Hf2ZrTiTe8 (P2/m, No. 10) | PBE+D3(BJ) | mean bond length at the Hf site for 6-fold coordination 2.855 Å | mean bond length at the Zr site for 6-fold coordination 2.876 Å
Hf2TiVO8 (C222, No. 21) | PBEsol | mean bond length at the Hf site for 6-fold coordination 2.051 Å